Ta₃V₇C₆ in P6̄2m, hexagonal; PET-MAD-S 1.6 (machine-learned potential); bulk modulus: 242 GPa